First-principles data

## Ru2PdGa3 (space group Cmmm), (110) surface, ending in Ga over Ru, Ga and Ru
r2SCAN results
work function Φ: 4.46 eV

## CoNiRhV (space group Pmmm, no. 47), (001) surface, outermost layer VRh, subsurface CoNi
r2SCAN results
work function Φ: 4.76 eV

## LaScPt2Si2 (space group P-3m1), (0001) surface, ending in half a plane of La over PtSi
r2SCAN results
work function Φ: 1.67 eV

## Al2B2CoMn2 (space group Cmmm, no. 65), (001) surface, outermost layer half a plane of Mn2Co, subsurface Al2B2
r2SCAN results
work function Φ: 4.07 eV

## Al5Ca2Cu5 (space group Pmmm, no. 47), (010) surface, outermost layer CaCu2Al, subsurface 2 Al
r2SCAN results
work function Φ: 3.31 eV

## AlFeMn2 (space group Imm2, no. 44), (011) surface, outermost layer Al, subsurface Fe
r2SCAN results
work function Φ: 4.28 eV

## CaMn4Al8 (space group I4/mmm), (100) surface, ending in CaAl4 over Al
r2SCAN results
work function Φ: 4.08 eV

## YZn12 (space group I4/mmm, no. 139), (100) surface, outermost layer half a plane of Zn, subsurface Zn and 4 Zn
r2SCAN results
work function Φ: 4.41 eV

## IrSiTi (space group Pnma, no. 62), (210) surface, outermost layer Si, subsurface Ti
r2SCAN results
work function Φ: 4.65 eV

## Al4Cr3 (space group I4/mmm, no. 139), (001) surface, outermost layer Al, subsurface Cr and Al
r2SCAN results
work function Φ: 3.16 eV

## C3Cl2La3 (space group P21/c, no. 14), (100) surface, outermost layer Cl, subsurface Cl and La
r2SCAN results
work function Φ: 3.09 eV

## FeMnSi (space group P-62m, no. 189), (11-20) surface, outermost layer 2 Fe, subsurface 3 Si
r2SCAN results
work function Φ: 4.07 eV

## GaV7 (space group I4/mmm, no. 139), (110) surface, outermost layer V3Ga, subsurface 4 V
r2SCAN results
work function Φ: 3.47 eV

## N4Sc3Zr (space group Cmmm, no. 65), (010) surface, outermost layer ScZrN2, subsurface Sc2N2
r2SCAN results
work function Φ: 2.06 eV

## NY3Zn (space group Pm-3m, no. 221), (100) surface, outermost layer Y2N, subsurface YZn
r2SCAN results
work function Φ: 3.11 eV

## rock-salt niobium carbide (space group Fm-3m, no. 225), (111) surface, outermost layer half a plane of Nb, subsurface C
r2SCAN results
work function Φ: 3.25 eV
experimental value: NbC (Fm-3m): work function = 4.02 eV (298 K)

## AgCu4Tb (space group F-43m, no. 216), (100) surface, outermost layer half a plane of Cu, subsurface Ag
r2SCAN results
work function Φ: 4.15 eV

## Nb5N6 (space group P63/mcm), (10-10) surface, ending in half a plane of NbN2 over Nb2N2
r2SCAN results
work function Φ: 3.98 eV

## Ca2RhZn3 (space group R-3m, no. 166), (01-12) surface, outermost layer Ca, subsurface RhZn
r2SCAN results
work function Φ: 2.57 eV

## Mn2S4Zn (space group Fd-3m, no. 227), (111) surface, outermost layer Zn, subsurface 3 S
r2SCAN results
work function Φ: 5.75 eV

## Au2Mg3Sc (space group Pmc21, no. 26), (011) surface, outermost layer half a plane of Mg, subsurface Mg, Au and Mg
r2SCAN results
work function Φ: 3.55 eV

## Al2Ni6Tm3 (space group Im-3m, no. 229), (211) surface, outermost layer Al (out of Ni6Al2), subsurface 2 Tm, 2 Ni (out of 3 Ni) and 2 Al
r2SCAN results
work function Φ: 3.82 eV

## As2IrLa2O2Pd (space group P-4m2, no. 115), (100) surface, outermost layer LaIrAsO, subsurface LaPdAsO
r2SCAN results
work function Φ: 3.62 eV

## Bi5SeY6 (space group C2/m, no. 12), (10-1) surface, outermost layer Bi5SeY6, subsurface Bi5SeY6
r2SCAN+rVV10 results
work function Φ: 3.61 eV